crystal & symmetry & case & method & energy relative to the unstrained cell [meV/atom] & uniaxial stress, positive in tension [GPa] \\
\hline
calcium nitride hydride & P-3m1 & -2% uniaxial deformation along [0001] & PET-OMat-S+D3(BJ) (machine-learned potential) & 2.189 & -2.247 \\